{"compound": "amorphous HfSiO4", "system": "reaction Hf-O + CH3OH → Hf-OCH3 + H-O of one molecule with one Hf-O bond, at one 2.11 Å bond picked as typical, with the attacked Hf bonded to 6 O, and the leaving O to 1 Si and 2 Hf at angles of 92° and 135° to the bond, in the product", "method": "r2SCAN+rVV10", "remark": "a learned potential made the glass; other bonds change too; the attacked bond doesn't fully break", "distance from the attacked Hf to the leaving O [Å]": 2.38, "distance from the attacked Hf to the molecule's O [Å]": 2.22, "distance from the molecule's O to the transferred H [Å]": 2.29, "distance from the leaving O to the transferred H [Å]": 0.98}
{"compound": "La2Hf2O7 glass", "system": "reaction Hf-O + HF → Hf-F + H-O of one molecule with one Hf-O bond, at one 2.3 Å bond picked as typical, with the attacked Hf bonded to 7 O, and the leaving O to 3 Hf and 2 La at angles of 80°, 93°, 99° and 159° to the bond, in the product", "method": "r2SCAN+rVV10", "remark": "a learned potential made the glass; other bonds change too; the molecule falls apart with no barrier; the attacked bond doesn't fully break", "distance from the attacked Hf to the leaving O [Å]": 2.29, "distance from the attacked Hf to the molecule's F [Å]": 2.35, "distance from the molecule's F to the transferred H [Å]": 1.72, "distance from the leaving O to the transferred H [Å]": 0.98}